| formula | space group | system | theory | remark | result |
|---|---|---|---|---|---|
| trigonal Pt1 S6 Sn2 | P-3m1, #164 | - | r2SCAN+rVV10 | - | volume 21.6 Å³ per atom |
| monoclinic Nb1 Pt1 S6 Ta1 | Cm, #8 | - | r2SCAN+D3(BJ) | - | density 6.059 g/cm³; mean distance to the nearest neighbour 2.413 Å; lattice constant a 11.93 Å; lattice constant b 3.438 Å; lattice constant c 9.836 Å; β of the conventional cell 116.1 ° |
| NbNi7 | Fm-3m | - | LDA+SOC | - | magnetic moment 0.00 μB per atom |
| rhombohedral F6 Hg1 Pt1 | R-3, #148 | uniaxial strain ∥ [0001]: +1.6%, transverse dimensions constant | DD-RSH-CAM | - | calculated smallest direct gap 6.046 eV |
| monoclinic O4 Ta1 Ti1 | C2/m, #12 | - | CHGNet 0.3.0 (machine-learned potential) | - | volume 13.2 Å³ per atom |
| tetragonal Co5 Pd4 | I4/mmm, #139 | ferromagnetic configuration | r²SCAN | - | volume 12.9 Å³ per atom |
| trigonal Se4 Sn3 Te2 Zn3 | P3m1, #156 | - | TM | doubtful: it includes the strain energy of another functional's geometry | formation energy -0.27 eV per atom |
| C40 VSi2 | P6222 | +2% uniaxial strain along [0001] | r²SCAN | - | mean transverse strain -0.327 % |
| ZrCoSi | Pnma | -1.2% biaxial strain in the (010) plane | GGA-PBEsol | - | volume 14.2 Å³ per atom |
| tetragonal Co4 Eu1 P3 | P4/mmm, #123 | - | SevenNet-0 (machine-learned potential) | - | elastic constant C44 28.82 GPa; Poisson's ratio (Hill average) 0.343; longitudinal speed of sound in a polycrystal 4.795 km/s; transverse speed of sound in a polycrystal 2.343 km/s; elastic Debye temperature 322.9 K |
| orthorhombic Br1 Cu3 I2 | Imm2, #44 | - | HSE06 | - | calculated smallest direct gap 2.492 eV; hole mass (harmonic mean over directions) 0.519 m_e |
| tetragonal Ge2 Si1 | I4/mmm, #139 | - | r²SCAN | - | elastic constant C44 -6.04 GPa |
| C10H24P2O4 | C2/m | -1% uniaxial strain along [001] | rVV10 | - | lattice constant a 12.44 Å; lattice constant b 8.657 Å; lattice constant c 7.922 Å; density 1.207 g/cm³; mean distance to the nearest neighbour 1.213 Å; shortest distance from O to its first shell of neighbours 1.269 Å |
| tetragonal Mn1 Ta2 | I4/mmm, #139 | - | LAK | - | volume 16.2 Å³ per atom |
| monoclinic Cl4 In2 K1 Tl1 | P2/m, #10 | - | HSE06 | - | calculated smallest direct gap 2.506 eV |
| rhombohedral Pd3 Te8 | R-3, #148 | +0.8% axial strain in the [0001] direction | PBEsol+DMFT | - | calculated band gap 0.00 eV |
| hexagonal Ga1 Ni1 Sc1 | P-62m, #189 | -3% axial strain in the [1-100] direction | r²SCAN | - | uniaxial stress, positive in tension -3.723 GPa |
| tetragonal Al8 Ta1 | I4/mmm, #139 | - | PBEsol+SOC | - | density of states within about 0.2 eV of the Fermi level 0.564 states/eV per atom |
| tetragonal Ge1 Hf1 Ni1 | P4/nmm, #129 | using the TaNiGe cell parameters | r²SCAN | - | mean distance to the nearest neighbour 2.466 Å; mean distance from the Hf site to its 13 nearest neighbours 2.912 Å |
| monoclinic Bi3 O16 Sb1 V4 | P2, #3 | +0.8% isotropic strain within the (100) plane | r²SCAN | - | longest distance from V to its first shell of neighbours 1.813 Å; strain normal to the (100) plane -0.597 % |
| cubic S1 Sb1 | F-43m, #216 | - | rVV10 | - | volume 33.0 Å³ per atom |
| rhombohedral S1 Sb1 Sc2 | R-3m, #166 | using the Sc2BiS cell parameters | HSE06 | - | density of states within about 0.2 eV of the Fermi level 0.376 states/eV per atom; mean Fermi velocity 5.740 10⁵ m/s |
| chalcopyrite CuBSe2 | - | +0.5% isotropic strain within the (100) plane | GGA-PBEsol | - | onset of strong absorption (10 per μm) 2.414 eV; reflectance at 589 nm 35.31 %; refractive index at 589 nm 3.927; extinction coefficient at 589 nm 0.077; refractive index at 193 nm 2.566; extinction coefficient at 193 nm 2.126 |
| hexagonal B4 Hf1 Zr1 | P6/mmm, #191 | -3% (10-10) biaxial strain, out-of-plane dimension fixed | OFR2 | - | density of states within about 0.2 eV of the Fermi level 0.098 states/eV per atom; energy relative to the unstrained cell 39.74 meV/atom; mean in-plane stress, positive in tension -22.24 GPa |